## Na₂SnMg₂Te₄ (No. 12)
r2SCAN results
mean Na-site bond distance (CN = 8): 3.591 Å